Simulation summary

Calculations on SiH2(NHtBu)2 adsorbed on amorphous Si3N4 with 4.3 NH2 and 4.3 NH per nm² (coverage 0.43 × 10¹⁴ cm⁻², molecular state) with r²SCAN+rVV10 in VASP (remark: not checked against measurements; one small patch, and a learned potential made the glass; the surface is metastable, as it has a lower form) yield an adsorption energy (negative if bound) of -0.96 eV. With ωB97M-V//r²SCAN+rVV10, we obtain for CF<sub>2</sub>/h-BN (freestanding monolayer) (coverage 0.74 × 10¹⁴ cm⁻², molecular state) (remark: not checked against measurements) an adsorption energy (negative if bound) of -0.18 eV. With rev-vdW-DF2, we obtain for TaF5 adsorbed on bare Cu(111) (coverage 1.14 per nm², intact) (remark: the same calculation in r2SCAN+rVV10 missed its lab check; counts from the monomer, though the vapour can be largely dimers) an adsorption energy (negative if bound) of -0.34 eV. With optB88-vdW//rev-vdW-DF2, we obtain for AlBrCl<sub>2</sub> adsorbate on Al<sub>3</sub>Ta(110), Al-terminated (remark: the same calculation in rev-vdW-DF2 missed its lab check) an adsorption energy (negative if bound) of -2.35 eV and a formation energy (against Al(s), HBr(g), HCl(g) and H2(g)) of -5.62 eV. With RPBE, we obtain for atomic O adsorbed on bare Ni(111) (coverage 1.20 per nm²) (remark: the same calculation in r2SCAN+rVV10 missed its lab check) an adsorption energy (negative if bound) of -4.98 eV and an adsorption energy (against half a free O2 molecule) of -2.08 eV. With ωB97M-V//r²SCAN+rVV10, we obtain for N<sub>2</sub>H<sub>4</sub> on Si(100)-(2×1) with each dimer atom capped by a single F (coverage 0.85 × 10¹⁴ cm⁻², molecular state) (remark: not checked against measurements) an adsorption energy (negative if bound) of -0.78 eV. Calculations on O<sub>3</sub> adsorbed on the Rh(211) surface with optB88-vdW//rev-vdW-DF2 (remark: the same calculation in rev-vdW-DF2 missed its lab check; some starts fell apart, so it may be short-lived) yield an adsorption energy (negative if bound) of -3.12 eV and a formation energy (against H2O(g) and H2(g)) of 5.39 eV. Calculations on AlMe3 adsorbed on α-quartz SiO2(0001) with 9.7 F per nm² (coverage 0.70 × 10¹⁴ cm⁻², molecular state) with rev-vdW-DF2//r²SCAN+rVV10 (remark: not checked against measurements; counts from the monomer, though the vapour can be largely dimers; at best metastable, as a reacted form is lower in r2SCAN+rVV10) yield an adsorption energy (negative if bound) of -0.36 eV. Calculations on atomic F adsorbed on bare θ-TaN(0001), ending in Ta (θ = 1.12 nm⁻²) with vdW-DF2 (remark: the same calculation in r2SCAN+rVV10 missed its lab check; the surface is metastable, as it has a lower form) yield an adsorption energy (negative if bound) of -5.81 eV and an adsorption energy (against half a free F2 molecule) of -4.90 eV. Calculations on AlHF<sub>2</sub> adsorbed on IrAl(110) exposing both Al and Ir atoms with r²SCAN+rVV10//rev-vdW-DF2 (remark: the same calculation in rev-vdW-DF2 missed its lab check; a bond is so stretched that an adsorbate may be little more than its pieces) yield an adsorption energy (negative if bound) of -3.53 eV and a formation energy (against Al(s), HF(g) and H2(g)) of -5.70 eV. Calculations on CF<sub>2</sub> on an initially clean (10-10) surface of GaN (coverage 1.01 × 10¹⁴ cm⁻², molecular state) with rev-vdW-DF2//r²SCAN+rVV10 (remark: not checked against measurements; a bond of the surface opens) yield an adsorption energy (negative if bound) of -2.54 eV. With r²SCAN+rVV10, we obtain for NH<sub>2</sub> adsorbed on OH-terminated amorphous Al<sub>2</sub>O<sub>3</sub> (7.2 OH nm⁻²) (coverage 0.90 × 10¹⁴ cm⁻², molecular state) (remark: not checked against measurements; one small patch, and a learned potential made the glass; the surface is metastable, as it has a lower form) an adsorption energy (negative if bound) of -1.07 eV. Calculations on CH4 adsorbed on hydroxylated monoclinic HfO2(001), with 7.6 bridging OH per nm² (coverage 0.95 per nm², intact) with HSE06-D3//r²SCAN+rVV10 (remark: not checked against measurements) yield an adsorption energy (negative if bound) of -0.26 eV. With rev-vdW-DF2, we obtain for RuO<sub>3</sub> adsorbed on the Ru(0001) surface (remark: this method missed its lab check) an adsorption energy (negative if bound) of -4.93 eV and a formation energy (against Ru(s), H2O(g) and H2(g)) of 1.12 eV. With vdW-DF2, we obtain for adsorbed NH<sub>3</sub> on bare Re(0001) (coverage 0.95 × 10¹⁴ cm⁻², molecular state) (remark: the same calculation in r2SCAN+rVV10 missed its lab check) an adsorption energy (negative if bound) of -0.82 eV. With rev-vdW-DF2//r²SCAN+rVV10, we obtain for CO<sub>2</sub> adsorbed on the clean m-ZrO<sub>2</sub>(-111) surface (coverage 0.75 × 10¹⁴ cm⁻², molecular state) an adsorption energy (negative if bound) of -1.07 eV. With RPBE//rev-vdW-DF2, we obtain for SiH<sub>3</sub>N(CH<sub>3</sub>)<sub>2</sub> adsorbed on the Si-terminated TiSi(210) surface (b < c < a) (remark: the same calculation in rev-vdW-DF2 missed its lab check) an adsorption energy (negative if bound) of -0.42 eV and a formation energy (against CH4(g), NH3(g), SiH4(g) and H2(g)) of 1.71 eV. With rev-vdW-DF2, we obtain for adsorbed Cr(CO)<sub>6</sub> on bare Co(0001) (coverage 1.19 × 10¹⁴ cm⁻², molecular state) (remark: the same calculation in r2SCAN+rVV10 missed its lab check) an adsorption energy (negative if bound) of -2.08 eV. With rev-vdW-DF2, we obtain for CH2NCCH adsorbed on Ni/Si-terminated NiSi(111) (remark: this method missed its lab check) an adsorption energy (negative if bound) of -3.74 eV and a formation energy (against CH4(g), NH3(g) and H2(g)) of 3.50 eV. With rev-vdW-DF2//r²SCAN+rVV10, we obtain for N<sub>2</sub>H<sub>4</sub> precursor or reactant on a fluorinated hexagonal wurtzite ZnO(10-10) surface with 11.9 fluorine atoms per nm² (coverage 0.75 × 10¹⁴ cm⁻², molecular state) (remark: not checked against measurements; the surface is metastable, as it has a lower form; a bond of the surface opens) an adsorption energy (negative if bound) of -1.69 eV. With rev-vdW-DF2, we obtain for SiH2I2 adsorbed on Si-terminated NbSi2(10-12) (remark: this method missed its lab check; an adsorbate has partly split; some starts fell apart, so it may be short-lived) an adsorption energy (negative if bound) of -1.57 eV and a formation energy (against HI(g), SiH4(g) and H2(g)) of -2.90 eV. Calculations on MoO2(acac)2 adsorbed on Mo(111) (acac: acetylacetonate) with RPBE//rev-vdW-DF2 (remark: the same calculation in rev-vdW-DF2 missed its lab check; some starts fell apart, so it may be short-lived) yield an adsorption energy (negative if bound) of -3.30 eV and a formation energy (against Mo(s), CH4(g), H2O(g) and H2(g)) of 8.96 eV. Calculations on EtOH adsorbed on W(110), with half a layer of O in threefold hollows (2×1) (coverage 0.88 × 10¹⁴ cm⁻², molecular state) with vdW-DF2 (remark: not checked against measurements) yield an adsorption energy (negative if bound) of -0.68 eV. Calculations on butanal adsorbed on bare monoclinic WO3(001) (coverage 0.92 × 10¹⁴ cm⁻², molecular state) with ωB97M-V//r²SCAN+rVV10 yield an adsorption energy (negative if bound) of -1.39 eV.